First-principles data

With r2SCAN + spin-orbit coupling, we obtain for C5H9N3 (P21/c, monoclinic) a spin-orbit-induced spin splitting in the valence band of 0.00 meV, a valence-band spin-splitting coefficient α of 0.00 eV Å, a conduction band spin-splitting energy of 0.00 meV and a conduction-band spin-splitting coefficient α of 0.00 eV Å.
Calculations on RbLiCeCl6 (P-31c) with r2SCAN + spin-orbit coupling yield a spin-orbit-induced spin splitting in the valence band of 0.00 meV, a valence-band spin-splitting coefficient α of 0.00 eV Å, a conduction band spin-splitting energy of 0.00 meV and a conduction-band spin-splitting coefficient α of 0.00 eV Å.
Calculations on ScSrS2F (P4/mmm, tetragonal) with r2SCAN + spin-orbit coupling yield a spin-orbit-induced spin splitting in the valence band of 0.00 meV, a valence-band spin-splitting coefficient α of 0.00 eV Å, a conduction band spin-splitting energy of 0.00 meV and a conduction-band spin-splitting coefficient α of 0.00 eV Å.
With r2SCAN + spin-orbit coupling, we obtain for C19H15N3OS (P21, monoclinic) a spin-orbit-induced spin splitting in the valence band of 0.00 meV and a conduction band spin-splitting energy of 0.00 meV.
Calculations on OsCa2O6 (P42/mnm, tetragonal) with r2SCAN + spin-orbit coupling yield a spin-orbit-induced spin splitting in the valence band of 0.00 meV, a valence-band spin-splitting coefficient α of 0.00 eV Å, a conduction band spin-splitting energy of 0.00 meV and a conduction-band spin-splitting coefficient α of 0.00 eV Å.
Calculations on α-AlO2H with r2SCAN + spin-orbit coupling yield a spin-orbit-induced spin splitting in the valence band of 0.00 meV, a valence-band spin-splitting coefficient α of 0.00 eV Å, a conduction band spin-splitting energy of 0.00 meV and a conduction-band spin-splitting coefficient α of 0.00 eV Å.
With r2SCAN + spin-orbit coupling, we obtain for Mg5CaP4 (P-3m1, trigonal) a spin-orbit-induced spin splitting in the valence band of 0.00 meV, a valence-band spin-splitting coefficient α of 0.00 eV Å, a conduction band spin-splitting energy of 0.00 meV and a conduction-band spin-splitting coefficient α of 0.00 eV Å.
Calculations on C18H20N4O4 (P1, triclinic) with r2SCAN + spin-orbit coupling yield a spin-orbit-induced spin splitting in the valence band of 0.00 meV and a conduction band spin-splitting energy of 0.00 meV.